DFT results

crystal, symmetry, method, result
ordered Y₂Se₀.₅S₂.₅, "Immm, orthorhombic", r2SCAN+rVV10, "hole effective mass along [001] 0.33 m_0; effective hole mass parallel to a 0.79 m_0; m*_h,b 5.5 m_0"
NaClO₄ (sodium perchlorate), "Pnma, orthorhombic", r²SCAN, "m*_h,b 3.4 m_0; effective hole mass parallel to a 14 m_0; hole effective mass along [001] 19 m_0"
Cd₃SeF₄, "Cc, monoclinic", r²SCAN, "m_h* (2° from a) 3.5 m_0; m* of holes at 2° from the normal to (001) 5.6 m_0; m*_h,b 6.1 m_0"
MgBr₆, "P1̄, triclinic", r2SCAN+rVV10, hole mass m_h at 13 degrees from [11̄0] 2.2 m_0; hole mass m_h at 23 degrees from [101] 4.5 m_0; hole mass m_h at 28 degrees from [111̄] 7.4 m_0
C₂₀H₁₇ClN₂O₄, "P1, triclinic", r2SCAN+rVV10, m_h* (4° from a) 4.7 m_0; m* of holes at 17° from the normal to (001) 28 m_0
SnInBr₂Cl, "Imm2, orthorhombic", r2SCAN+rVV10, "hole effective mass along [001] 0.13 m_0; m*_h,b 0.81 m_0; effective hole mass parallel to a 0.95 m_0"
CrCoNiO₄, "P4₁22, tetragonal", r2SCAN+U, hole effective mass m_h* in the (001) plane 2.4 m_0; hole effective mass along [001] 2.3 m_0
PuMgI₆, "P3̄1m, trigonal", r2SCAN+rVV10, hole effective mass m_h* in the (001) plane 1.2 m_0; hole effective mass along [001] 2.5 m_0
NiGeTeO₆, "P3̄1c, trigonal", r2SCAN+U, hole effective mass m_h* in the (001) plane 8.1 m_0; hole effective mass along [001] 1.4 m_0
SrBaSiO₄, "P2₁2₁2₁, orthorhombic", r²SCAN, "m*_h,b 2.5 m_0; hole effective mass along [001] 7.3 m_0; effective hole mass parallel to a 8.6 m_0"
AcIn₂NaBr₆, "R3, rhombohedral", r2SCAN+rVV10, hole effective mass m_h* in the (001) plane 4.0 m_0; hole effective mass along [001] 5.9 m_0
Nb₂Cs₃Cl₉, "P6₃/mmc, hexagonal", r2SCAN+rVV10, hole effective mass m_h* in the (001) plane 3.4 m_0; hole effective mass along [001] 16 m_0